| Crystal | Symmetry | Functional | Remark | Result |
|---|---|---|---|---|
| ordered W0.5Mo0.5O3 | R3m | r²SCAN | - | energy separation ΔE to the next valence band 0.03 eV |
| BaMg2(PO4)2 | R-3 | r²SCAN | - | ab-plane hole mass 3.2 m_e; hole effective mass along [001] 5.4 m_e |
| Ga5Mg4Pd2 | P2/m | r²SCAN | metallic, and in good metals electrons carry most of the heat | Pugh's ratio B/G 2.17; longitudinal wave speed cL 4.43 km s⁻¹; shear-wave speed cs 2.37 km s⁻¹; average speed of sound 2.65 km s⁻¹; TD 303 K; minimal lattice thermal conductivity (k_min) 0.76 W/mK |
| I-phase Cu2MoS4 | - | r2SCAN+rVV10 | - | bulk modulus B 33 GPa |
| ZrGaAl | Pnma | r²SCAN | - | ρ × λ (worst axis) 52.1 ×10⁻¹⁶ Ω m² |
| CuGeLa | P63/mmc | r²SCAN | - | real permittivity ε′ at 633 nm 2.9; imaginary part of the dielectric constant at a wavelength of 633 nm 14 |
| Heusler AlNi2Ta | - | r²SCAN | - | formation enthalpy -0.47 eV per atom |
| Na2O6Rb3Re | C2/m | HSE06 | - | computed Eg (direct) 3.77 eV; computed band gap with SOC 3.56 eV; computed minimum direct band gap with spin-orbit coupling 3.70 eV |